DFT results

## Sn2GeSeTe2 (P3m1)
r²SCAN results
lattice constant a: 4.297 Å
lattice constant c: 11.17 Å

## technetium (Tc) (Fm-3m)
PBE results
lattice constant a: 3.868 Å
density: 11.23 g/cm³
mean distance to the nearest neighbour: 2.735 Å
mean distance from Tc to its 12 nearest neighbours: 2.735 Å
lab value: Tc (hexagonal, P63/mmc): density = 11.5 g/cm³ (293.15 K)

## Ge2Si3 (Cm)
PBEsol results
lattice constant a: 12.97 Å
lattice constant b: 3.912 Å
lattice constant c: 9.583 Å

## ordered PbSn2S1.5Se1.5 (Pm), bismuth at the selenium position (site 1 of 3), 1 out of 6
PBEsol results
lattice constant a: 7.246 Å
lattice constant b: 4.151 Å
lattice constant c: 10.36 Å
mean distance from the doped site to its 6 nearest neighbours: 3.059 Å
change in volume per atom: 1.449 %

## In3P2As (Imm2)
PBEsol results
lattice constant a: 4.207 Å
lattice constant b: 12.62 Å
lattice constant c: 5.941 Å

## SiGe (Ama2)
r²SCAN results
lattice constant a: 3.925 Å
lattice constant b: 11.09 Å
lattice constant c: 7.846 Å
density: 3.918 g/cm³
mean distance to the nearest neighbour: 2.379 Å
shortest distance between two atoms other than H: 2.365 Å

## PbSe (Cmcm), Bi substituting for Se, 1 in 12
rev-vdW-DF2 results
lattice constant a: 4.275 Å
lattice constant b: 12.14 Å
lattice constant c: 4.500 Å
mean distance from the doped site to its 5 nearest neighbours: 3.224 Å
change in volume per atom: 1.681 %

## HfZrS3O (Amm2), fluorine at the oxygen position, 1 out of 4
PBE results
lattice constant a: 3.563 Å
lattice constant b: 8.679 Å
lattice constant c: 7.777 Å
mean distance from the doped site to its 3 nearest neighbours: 2.359 Å
change in volume per atom: 1.398 %

## ordered Sc0.75Al0.25N (I4/mmm), titanium at the scandium position (site 2 of 2), 1 out of 12
PBE results
lattice constant a: 4.427 Å
lattice constant c: 8.757 Å
mean distance from the doped site to its 6 nearest neighbours: 2.167 Å
change in volume per atom: -1.458 %

## selenium (Se) (P3_121), -0.8% biaxial strain in the (0001) plane
PBE results
lattice constant a: 4.029 Å
lattice constant c: 5.283 Å
lab value: unstrained Se (hexagonal, P3121): a = 4.364, c = 4.959 Å (299 K, X-ray diffraction)

## MoWB8 (P-1)
PBEsol results
lattice constant a: 2.950 Å
lattice constant b: 4.078 Å
lattice constant c: 7.604 Å
density: 7.213 g/cm³
mean distance to the nearest neighbour: 1.865 Å
mean distance from W to its 12 nearest neighbours: 2.276 Å

## Ni6AlBi (Pmm2)
PBEsol results
lattice constant a: 4.156 Å
lattice constant b: 5.262 Å
lattice constant c: 4.448 Å
density: 10.04 g/cm³
mean distance to the nearest neighbour: 2.498 Å
mean distance from Bi to its 12 nearest neighbours: 2.629 Å